rhombohedral B₂NP (R3m, rhombohedral)
functional: LDA
elastic constant C44: 187.1 GPa
Poisson's ratio (Hill average): 0.168
Vickers hardness (empirical estimate): 29.83 GPa
longitudinal speed of sound in a polycrystal: 12.38 km/s
transverse speed of sound in a polycrystal: 7.819 km/s
elastic Debye temperature: 1252 K

cubic NaPb₂ReO₆ (Fm3̄m, cubic)
functional: SevenNet-l3i5 (machine-learned potential)
volume: 14 Å³/atom

GeSb2Se2Te2 (R-3m), -3% biaxial strain in the (0001) plane
functional: r2SCAN+rVV10
density of states within about 0.2 eV of the Fermi level: 0.205 states/eV per atom

cubic Na₂PtCl₆ (Fm3̄m, cubic)
functional: PBEsol
theoretical smallest direct gap: 1.552 eV